Computed values

Task: estimate the B3LYP-D4/C-PCM result for the transition state in the aqueous cleavage of the Cd-S bond of Cd(OH)(H2O)2-SH (a cluster model of CdS) by H3PO4 (3 further explicit waters, etchant at 1 mol/L, direct path with no adduct; at this point: 2 Cd-O bonds form and Cd-S breaks).
Answer: Cd-S distance (bond to the leaving group) 3.194 Å and magnitude of the imaginary frequency 85 cm-1